Task: estimate the PBEsol + a wind-force scattering model result for the jump of one solute Ge atom into a neighboring W vacancy in W (space group Im-3m) (2.74 Å jump with fractional vector 0.5, 0.5, 0.5) (remark: the same calculation in r2SCAN missed its lab check; its sign is often wrong in transition metals).
Answer: electron-wind coefficient K = Z*_wind ρ for current along the jump (negative for a push along the electron flow) 43 uOhm cm

Task: estimate the r2SCAN-D4//ωB97X-D3(BJ) result for gas-phase O⁺ formation via e⁻ + MgO → Mg + O⁺ + 2e⁻ (remark: not checked against measurements).
Answer: 0 K thermochemical threshold energy 16.30 eV

Task: estimate the LAK on r2SCAN geometries result for a Zn atom (bonded to 4 O; 4.00 Å from the defect) at an O vacancy holding two H (charge 0; as two H on metals; the missing O was bonded to 2 Ga and 1 Zn; nearest metals Ga at 1.8 Å, Zn at 2.0 Å, Zn at 2.5 Å, Zn at 2.6 Å and Zn at 3.5 Å) in amorphous Ga-Zn oxide (Ga:Zn = 1:2) (remark: such values missed their lab check; a learned potential made the glass; includes a lasting rearrangement of the glass).
Answer: C_Q (e²qQ/h) of ⁶⁷Zn 21.8 MHz

Q: What does ωB97M-V//ωB97X-D3(BJ) give for the gas-phase dissociation BCl(OEt)⁻ (in loosely held pieces) → BCl + OEt⁻ (remark: not checked against measurements)?
A: The ΔE_diss(0 K) is 3.72 eV.

Q: What does r2SCAN+rVV10 give for AlN (wurtzite), Zn content 8.33% and Ta content 4.17% of cation sites (no applied stress, one SQS realization with cell contents Al42Zn4Ta2N48)?
A: The volumetric mass density is 3.951 g/cm3, the effective polar phonon frequency for E ⊥ c is 648 cm⁻¹ and the effective frequency of polar phonons polarized along c is 589 cm⁻¹.

Q: What does r2SCAN+rVV10 give for wurtzite Al0.75Sc0.25N:Si with 18.8% cation-site substitution and 6.25% of cation sites vacant for charge compensation (no applied stress, one SQS realization with cell contents Al24Sc12Si9N48)?
A: The low-frequency dielectric constant for E ⊥ c, clamped cell is 9.43 and the c-axis static dielectric constant, strain-clamped is 16.29.

Task: estimate the ωB97M(2)//PBE0-D3(BJ) result for the gas-phase reaction Co(MeCp)2 + H2O → Co(MeCp)(OH) + MeCpH (remark: not checked against measurements; the saddle lies below the separated products; far from the other functionals; a ground state's spin is unsure; the products need a change of spin; the barrier from the reactants' complex may be much higher).
Answer: enthalpy of activation at 298 K (one step, relative to separated reactants) 164.4 kJ mol⁻¹

Q: What does r2SCAN+rVV10 give for the etch step (*O)3Si(SH) + H2O(g) → (*O)3Si(OH) + H2S(g) (H2O replacing SH) on α-cristobalite SiO2(101) with 4.9 single silanols per nm² (1.63 nm² cell) (remark: not checked against measurements)?
A: The pre-reaction adsorption energy (negative = favorable) is -0.75 eV, the energy of the separated products relative to the separated reactants is -0.52 eV, the ΔE_rxn from isolated reactants to adsorbed products (before desorption) is -0.88 eV and the desorption energy of the gas-phase product is 0.36 eV.

Task: estimate the optB88-vdW//rev-vdW-DF2 result for H loss from cyclo[CH2CH2CH2CH2CH2]* to the surface, giving cyclo[CH2CH2CH2CH2CH]* + H*, on Mo(111) (remark: not checked against measurements).
Answer: ΔE of reaction with adsorbates at infinite separation -0.27 eV

Task: estimate the HSE06 on r2SCAN geometries (VASP) result for C_Ga at the ESF on the (111) plane in As1 Ga1 (space group F-43m) (net charge +1, measured from its energy in the bulk on whichever side of the polar fault is lower in energy) (remark: not checked against measurements; uncertain by about 0.005 eV from the potential step across the fault).
Answer: relative defect energy ΔE at a cubic (k) site 1.2 Å from the fault mid-plane towards the anion-polar face -0.017 eV, segregation energy in a hexagonally stacked layer 2.0 Å from the fault centre towards the cation face 0.022 eV and site energy at 5.3 Å from the fault center toward the cation face (cubic stacking) -0.033 eV

Task: estimate the DFT (r2SCAN) result for Au at the fcc Cu Σ5 (210)[001] symmetric tilt GB (on a Cu site at a distance of 1.1 Å from the grain boundary plane, 1 solute atom per 0.86 nm² of boundary) (remark: this method missed its lab check).
Answer: segregation energy relative to a substitutional site in bulk Cu (negative = favorable segregation) -0.10 eV

Task: estimate the harmonic transition-state theory on RPBE//rev-vdW-DF2 result for SiClI2* ⟶ SiClI* + I* at the Ni-terminated (100) facet of δ-phase Ni2Si (lattice constants b < a < c) (remark: an adsorbate has partly split; the path may not begin at the reactant's pose; no saddle was found on the path).
Answer: log10 of the backward rate constant in site⁻¹ s⁻¹ at 300 °C and unit coverages 7.1

Q: What does DFT (r2SCAN) give for vacancy-compensated Al-doped ZrO2 in the antipolar Pbca structure, 12.5% Al on cation sites, 3.12% V_O on O sites (no applied stress, one SQS realization with cell contents Zr28Al4O62) (remark: not checked against measurements)?
A: The shortest pseudocubic lattice parameter is 5.027 angstrom, the b_pc (a_pc ≤ b_pc ≤ c_pc) is 5.077 angstrom and the longest cell edge in the pseudocubic setting is 5.190 angstrom.

Task: estimate the transition-state theory on rev-vdW-DF2//r2SCAN+rVV10 result for the reaction Mo(NtBu)2(NMe2)2 → Mo(NtBu)2(NMe2)* + NMe2* (Mo(NtBu)2(NMe2)2 = bis(tert-butylimido)bis(dimethylamido)molybdenum) at a full inhibitor layer of acetic acid (bound by AcOH → C2H3O2* + ½ H2; 5.6 per nm²), less one molecule per cell, on bare TiN(100) (1.78 nm² cell, gas at 10 Pa) (remark: not checked against measurements; a structure isn't fully relaxed; from a constrained structure, not a true saddle; with estimated vibrations).
Answer: Arrhenius activation energy of the reaction from the adsorbed state at 250 °C 2.09 eV, log10 of the first-order rate constant for reaction of the adsorbed species, in s⁻¹, at 250 °C -11.6, decadic logarithm of the reverse reaction rate constant, k in s⁻¹, at 250 °C 3.7 and log10 of the site-normalized forward reaction rate in s⁻¹ at 250 °C, treating the reaction as irreversible -19.2

Q: What does r2SCAN+rVV10 give for the reaction Si-F + HBr → Si-Br + HF of one molecule with one Si-F bond in fluorinated silicate glass (SiOF) containing 7 at.% F (Si36F8O68 cell) (cleavage of one 1.58 Å bond chosen for a low-lying product, between an attacked Si bonded to 1 F and 3 O and a leaving F bonded to 1 Si) (remark: barely checked against measurements; the glass is a bond-switching model; probably about 0.2 eV too low, to judge by coupled cluster on molecules)?
A: The energy of the transition state with respect to the separated reactants (free molecule and glass) is 1.48 eV and the E_a (from the molecule's lowest state next to the bond) is 1.89 eV.

Task: estimate the r2SCAN+rVV10 result for a shorted capacitor of polar (Pca21) Hf0.5Zr0.5O2 (111) between Pt(111) electrodes (4 cation planes thick, ordered alloy, fcc Pt strained to fit the film, abrupt single-domain model, polarization counted from cubic fluorite, planes counted from the interface that the polarization points away from) (remark: not checked against measurements; an electrode reconstructed).
Answer: DOS(E_F) of cation plane 1 0.029 per eV per cation, DOS(E_F) of cation plane 2 0.0020 per eV per cation, DOS(E_F) of cation plane 3 0.0024 per eV per cation and DOS(E_F) of cation plane 4 0.038 per eV per cation